Formula	Symmetry	Method	Density of states within about 0.4 eV of the Fermi level [states/eV per atom]
Pt4S3Se3Te2	No. 1	MS-B86bl	0.274
Ir3Pt	P4/mmm	PBEsol+SOC	1.079